compound & symmetry & functional & effective mass of electrons [m_0] \\
\hline
AlInS2 & Ima2 & DFT-PBEsol & 0.31 \\